## Ni2In-type CaH2 [P63/mmc], started as P63/mmc
PET-OMAD-S (machine-learned potential) results
energy relative to the Pnma phase: 40.84 meV/atom

## TlAgTe [No. 129]
optB86b-vdW results
remark: doubtful: it includes the strain energy of another functional's geometry
energy relative to the Pnma phase: 16.20 meV/atom